Simulation summary

1. short-circuited SrVO3(001)/Hf0.5Zr0.5O2(001)/SrVO3(001) capacitor with a polar Pca2_1 film and VO2-terminated electrodes, 8 cation planes thick, ordered alloy, cubic perovskite SrVO3 strained to fit the film, abrupt single-domain model, polarization counted from cubic fluorite, at the interface that the polarization points away from: r²SCAN+rVV10 (remark: not checked against measurements; the electrode is strained by up to 6.8%; an electrode reconstructed) areal number density of film Hf to electrode V contacts 11.4 per nm², minimum d(Hf–V) across the interface (film Hf, electrode V) 3.26 Å, average Hf(film)–V(electrode) contact distance 3.56 Å
2. metal-ferroelectric-metal stack of (111)-oriented Pca2_1 Hf0.5Zr0.5O2 and V(111) electrodes at zero bias, 6 cation planes thick, ordered alloy, bcc V strained to fit the film, abrupt single-domain model, polarization counted from cubic fluorite, at the interface that the polarization points toward: r²SCAN+rVV10 (remark: not checked against measurements; an electrode reconstructed) areal number density of film Hf to electrode V contacts 22.1 per nm², minimum d(Hf–V) across the interface (film Hf, electrode V) 2.84 Å, average Hf(film)–V(electrode) contact distance 3.51 Å